| Crystal | Symmetry | Functional | Remark | Result |
|---|---|---|---|---|
| chalcopyrite MgSnAs₂ | - | r²SCAN+rVV10 | - | DFT (r2SCAN+rVV10) work of adhesion to the silver (111) surface 1.25 J m⁻² |
| orthorhombic MgSiN₂(010) on a triclinic CaGe₂O₅(101̄) substrate | - | r²SCAN+rVV10 | - | work of separation 2.06 J m⁻²; closest atomic contact across the interface 1.64 Å; interface dipole (ID) -1.18 eV |
| P6/mmm YCu5(0001) on P-3m1 BaMg2Bi2(0001) | - | r²SCAN+rVV10 with HSE06 band edges | this method failed a lab check: a barrier's change between two metals on one substrate | Schottky barrier height for electrons 0.478 eV |
| Pt(111) deposited on LaAlO₃(101̄4) | - | r²SCAN+rVV10 | - | interface spacing 1.98 Å |
| I4/mcm SrS2(112) on P41212 SiO2(100) | - | r²SCAN+rVV10 | - | closest atomic contact across the interface 2.13 Å |
| trigonal CaI₂(0001) with an orthorhombic KCuO₂(010) overlayer | - | r²SCAN+rVV10 with HSE06 band edges | - | valence-band offset (KCuO₂ minus CaI₂) 2.05 eV; conduction-band offset (KCuO₂ minus CaI₂) 0.711 eV |
| cubic Laves phase YRh₂(110) on a body-centered cubic W(110) substrate | - | r²SCAN+rVV10 | - | work of separation 4.80 J m⁻²; closest atomic contact across the interface 2.41 Å; work function of YRh₂ minus that of W -0.796 eV |
| Mg-Zr-Ga compound MgZrGa₂ | No. 123 | r2SCAN | - | ΔE_f -0.5 eV atom⁻¹ |